With r2SCAN, we obtain for HfMg6N2 (P-3m1) a mean atomic volume of 17.4 Å3/atom.